{"compound": "4H hexagonal silver", "method": "r2SCAN with spin–orbit coupling", "remark": "not checked against measurements", "electron-phonon coupling parameter": 0.150, "λtr along the a axis": 0.142, "transport electron-phonon coupling constant λtr along c": 0.138, "logarithmically averaged phonon energy ħω_log [meV]": 11.8, "experiment": "Ag (Fm-3m): electron–phonon coupling constant = 0.13 (recommended thermodynamic lambda)"}
{"compound": "theta-tantalum nitride", "space_group": "P-6m2, #187", "method": "RPBE", "remark": "not checked against measurements", "electron-phonon coupling parameter": 0.0373, "λtr along the a axis": 0.0372, "transport electron-phonon coupling constant λtr along c": 0.0412, "logarithmically averaged phonon energy ħω_log [meV]": 17.7}